First-principles data

formula, symmetry, method, crystallographic density D_x [g/cm^3], energy above the convex hull of competing phases [meV per atom]
monoclinic Hg2Mn3O8, "C2/m, #12", r2SCAN+U, 7.57, -6